Simulation summary

compound	symmetry	system	method	remark	result
Cr1 Ge1 Te3	No. 148	ultrathin sheet, 1 layer	PBE+D3(BJ)	-	ionization potential 4.81 eV
C1 N2 Ta4	No. 139	O replacing N, 25% O	TPSS	-	density of states within about 0.4 eV of the Fermi level 0.390 states/eV per atom
HfZrO4	Pmmn	(100) surface, 5.4 Å film	DFT-PBE	-	surface energy 1.70 J/m2
cubic CsPbBr3	No. 221	-	HSE06@PBE	-	calculated band gap 2.01 eV
Cu5 Ni1 Sn2	No. 25	neutral missing Cu atom (site 2 of 3), 32-atom cell, from the pure elements	DFT-PBE	-	formation energy 0.46 eV
ordered In0.25Al0.75P	No. 156	(11-20) slab, 7.9 Å film	DFT-PBE	-	ionization potential 5.67 eV
Al4 Ba1	No. 139	(1 0 0) slab, 6.9 Å film	PET-OMAD-S (machine-learned potential)	-	surface energy 0.79 J/m2
Ge1 In2 Te4	-	As replacing Te (3-fold site) in a sheet, 1 in 16	DFT-r2SCAN	doubtful	substitution energy 1.00 eV